Compound; Space group; System; Theory; Remark; Result
Al4TiIr2; R-3m, rhombohedral; -; HSEsol; -; V/N 15 Å³ per atom
WPt2; Immm; +2% biaxial strain in the (001) plane; HSE06; without LO-TO splitting; highest phonon wavenumber at q = 0 (without LO–TO splitting) 194 cm^-1